{"compound": "amorphous SiO2 slab with an areal density of 4.1 OH per nm²", "system": "etch step (*O)3SiF + H2O(g) → (*O)2SiF(OH) + *OH (H2O breaking the Si-O back bond), four-coordinate silicon site, initial bond distances 1.59 Å to fluorine and 1.60, 1.63 and 1.63 Å to oxygen, 1.45 nm² cell", "method": "r²SCAN+rVV10", "remark": "one patch of a glass that a learned potential made; one site of one small amorphous model; the reference surface relaxed to a lower form; the surface is metastable, as it has a lower form", "Si-O distance at the transition state (a bond that the reaction forms) [Å]": 1.79, "O-H distance at the transition state (a bond that the reaction forms) [Å]": 1.47, "O-H distance at the transition state (a bond that the reaction breaks) [Å]": 1.05, "Si-O distance at the transition state (a bond that the reaction breaks) [Å]": 2.16, "lower bound on the transition state's imaginary frequency [cm-1]": 330}